HfCoAs (space group F-43m)
functional: r2SCAN
compression modulus: 171 GPa

InGaAs$_{2}$ (indium gallium arsenide) (space group Pca2$_{1}$), (320) face
functional: r2SCAN+rVV10
surface energy γ: 0.7 J m-2

Ni2AsTe2 (space group P63/mmc)
functional: r2SCAN
average volume per atom: 21 Å^3/atom

EuGe$_{15}$SiTe$_{31}$ (space group P1)
functional: r2SCAN+rVV10
average volume per atom: 33 Å^3/atom

face-centered cubic actinium(110) surface
functional: r2SCAN
surface energy γ: 0.7 J m-2

Ba$_{2}$Sr$_{2}$ZnSc$_{2}$HfO$_{8}$Te$_{2}$ (space group I$\bar{4}$m2), nitrogen substitutional on oxygen
functional: the study of a defect (r2SCAN, against HSE06's band edges, with one trapped carrier's self-interaction removed)
defect formation energy at mid-gap under the most favorable growth conditions: 1.48 eV

K2NiF4-type Rb2MgF4 (space group I4/mmm)
functional: r2SCAN+rVV10
net magnetization: 0.0 Bohr magnetons per atom

Zn$_{7}$Ge(SH)$_{8}$Cl$_{8}$(11$\bar{2}$) surface (space group P1)
functional: r2SCAN
surface energy γ: 0.2 J m-2

LaSbTe (space group P4/nmm)
functional: r2SCAN+rVV10
net magnetization: 0.0 Bohr magnetons per atom

LiCdAlP$_{2}$ (lithium cadmium aluminum phosphide) (space group I2$_{1}$2$_{1}$2$_{1}$)
functional: HSE06
theoretical smallest valence-to-conduction band separation at the same k-point: 2.10 eV

Cd$_{2}$BeSe$_{3}$ (cadmium beryllium selenide) (space group Cmc2$_{1}$), carriers: holes
functional: HSE06 with spin-orbit coupling where it matters, averaged at 300 K, over all directions
average hole effective mass (HSE06): 0.73 m_0

Ni$_{8}$Si (nickel silicide) (space group I4/mmm)
functional: r2SCAN
density: 8.77 g/cm3
energy above the convex hull of competing phases: 27 meV atom⁻¹
cohesive energy per atom: 4.82 eV/atom
D(E$_{F}$): 0.82 per eV per atom